Computed values

ordered In<sub>0.75</sub>Ga<sub>0.25</sub>Se<sub>0.5</sub>S<sub>0.5</sub> [R3m] (at 1.5 GPa) was studied in HSE06+D3(BJ), where its theoretical band gap equals 1.54 eV.
K4Cu4SeS3 [Imm2] (+2.4% biaxial strain in the (010) plane, other dimensions held) was studied in DD-RSH-CAM, where its theoretical band gap equals 2.02 eV.
Rb2PdF5 [P4/mmm] was studied in DFT-HSE06, where its atomic volume equals 20.2 Å³ per atom.
ReWSe<sub>2</sub>Te<sub>2</sub> [P3m1] was studied in r²SCAN+rVV10, where its atomic volume equals 23.1 Å³ per atom.